ScMgCu2 in Fm-3m, No. 225 was studied in phonons alone in r2SCAN, at 300 K, where its r2SCAN electron mean free path at room temperature equals 7.2 nm. PtBe4Al in R-3m, No. 166 was studied in phonons alone in r2SCAN, at 300 K, where its r2SCAN electron mean free path at room temperature equals 15.8 nm. CaMgZn4Al4Ge4 in P-3m1 was studied in phonons alone in r2SCAN, at 300 K, where its r2SCAN electron mean free path at room temperature equals 29.0 nm. BaWRe2N6 in Amm2, No. 38 was studied in phonons alone in r2SCAN, at 300 K, where its r2SCAN electron mean free path at room temperature equals 2.0 nm.